First-principles data

Calculations on Zr2Ru (P4/mmm) with r2SCAN yield an unscreened free-carrier plasma energy ħω_p of 4.17 eV, a smallest eigenvalue of the unscreened plasma frequency tensor of 3.43 eV, a lowest plasmon frequency of 12.71 eV, a plasmonic figure of merit −ε′/ε″ at 633 nm of 0.05, a fraction of incident sunlight absorbed by an opaque specimen of 40 % and a T_vis of a 10 nm film of 19 %.